1. CdInAsS in R3m, substitutional magnesium impurity at the indium site, defect formation energy minimized over growth conditions: r2SCAN+rVV10 with HSE06 band edges formation energy at the VBM for charge state 0 1.64 eV, formation energy at the VBM for charge state -1 1.67 eV
2. Cs2Ni(NO3)4 in P-1, (010) surface, ending in half a plane of O over half a plane of O, half a plane of O, N, half a plane of O and N: r2SCAN+U μ_loc (topmost Ni atoms) 1.63 μB